{"formula": "trigonal HfS2(0001) on a cubic SrCl2(111) substrate", "xc": "r2SCAN+rVV10", "work of separation [J/m²]": 0.170, "shortest distance across [Å]": 3.33, "interface dipole [eV]": 0.103}
{"formula": "vertical MgAl2Se4/MoSSe heterostructure of monolayers", "xc": "r2SCAN+rVV10 with HSE06 band edges", "remark": "this method failed a lab check: barrier for holes", "hole barrier from the lower sheet into the upper [eV]": -0.184}
{"formula": "MoSi2-type OsAl2(001) on a tetragonal MgF2(110) substrate", "xc": "r2SCAN+rVV10", "work of separation [J/m²]": 1.10, "shortest distance across [Å]": 1.88, "interface dipole [eV]": -0.472}
{"formula": "cubic TmAu(110) on a monoclinic SrBi2O4(100) substrate", "xc": "r2SCAN+rVV10", "shortest distance across [Å]": 2.10, "interface dipole [eV]": 1.48}
{"formula": "hexagonal MoC(10-10) on a cubic CrN(100) substrate", "xc": "r2SCAN+rVV10", "shortest distance across [Å]": 1.98, "interface dipole [eV]": 1.13}
{"formula": "tetragonal BaO2(001)/tetragonal CuGaSe2(110)", "xc": "r2SCAN+rVV10 with HSE06 band edges", "valence offset (film less substrate) [eV]": -1.27, "conduction offset (film less substrate) [eV]": 1.23}
{"formula": "tetragonal BaTiO3(100) covered by monoclinic CuAl(001)", "xc": "r2SCAN+rVV10 with HSE06 band edges", "remark": "this method failed a lab check: a barrier's change between two metals on one substrate", "electron barrier [eV]": 0.138, "hole barrier [eV]": 3.15}
{"formula": "Rh(111) on BaO-ended BaTiO3(001) (cubic perovskite structure)", "xc": "r2SCAN+rVV10 with HSE06 band edges", "electron barrier [eV]": 2.33}
{"formula": "rhombohedral TlBiS2(10-14) on an anti-PbCl2-type Cs2S(001) substrate, coincidence cell 2", "xc": "r2SCAN+rVV10", "work of separation [J/m²]": 0.632, "shortest distance across [Å]": 2.60, "interface dipole [eV]": 1.91}
{"formula": "cubic ZrMo2(110) on a monoclinic YNbO4(010) substrate", "xc": "r2SCAN+rVV10", "remark": "this method failed a lab check: work of separation", "work of separation [J/m²]": 1.96}
{"formula": "orthorhombic RbO(001)/cubic GeTe(110)", "xc": "r2SCAN+rVV10 with HSE06 band edges", "valence offset (film less substrate) [eV]": -0.447, "conduction offset (film less substrate) [eV]": 2.77}
{"formula": "a-Al0.5Ta0.5O1.45N0.36–4H-SiC interface", "xc": "r2SCAN", "remark": "a learned potential made the glass", "insulator density [g/cm³]": 5.86, "insulator's optical permittivity": 3.93}